Computed values

- tin silicide (SnSi5) (Cmc2_1): LDA transverse speed of sound in a polycrystal 3.503 km/s, elastic Debye temperature 407.7 K
- yttrium nickel boride (YNiB2) (Amm2): GGA-PBEsol transverse speed of sound in a polycrystal 3.429 km/s, elastic Debye temperature 481.6 K
- Cd3SSeTe (Cm): GGA-PBEsol transverse speed of sound in a polycrystal 1.675 km/s, elastic Debye temperature 183.2 K
- Ti3GeO8 (C222): GGA-PBEsol transverse speed of sound in a polycrystal 3.851 km/s, elastic Debye temperature 576.4 K